Simulation summary

1. interstitial C at the Σ27 35.4° asymmetric GB (1 -4 1)/(-11 -4 5) in fcc Ir, MLFF-screened site, rank 47 out of 148 counting from the most stable, areal solute concentration 1.06 atoms/nm²: RPBE (remark: not checked against measurements) binding energy relative to the solute's most stable bulk Ir site, negative when bound -1.04 eV
2. zinc-blende GaAs (No. 216), Ga–N defect pair (Ga(As)–N(As)), charge +1, spin 1/2, about C1 symmetry, nucleus: Ga with 3 Ga at 2.46 to 2.56 Å, part of the defect and with the most spin: r²SCAN on HSE06 geometries (remark: the isotropic part lacks core polarization; in a test radical the isotropic part was over 25% off the all-electron value) Fermi contact term for ⁶⁹Ga -139 MHz, ⁶⁹Ga anisotropic hyperfine parameter b (A∥ = a + 2b) 82.5 MHz